{"formula": "TiW₂Mn", "sg": "F4̄3m", "case": "Fe-on-Mn substitution (FeMn), 1 in 8", "xc": "r2SCAN+rVV10", "substitution energy E_sub [eV]": 0.23}
{"formula": "CaAu₄Cd₂", "sg": "I4/mmm", "case": "Pd-on-Au substitution (PdAu), 1 in 16", "xc": "r²SCAN", "substitution energy E_sub [eV]": -0.13}
{"formula": "L12 Pt₃In", "case": "Ti-on-In substitution (TiIn), 1 in 8", "xc": "PET-OMat-S (machine-learned potential)", "substitution energy E_sub [eV]": -2.45}
{"formula": "RhNiP", "sg": "P4/nmm", "case": "Au-on-Ni substitution (AuNi), 1 in 8", "xc": "r²SCAN", "substitution energy E_sub [eV]": 3.04}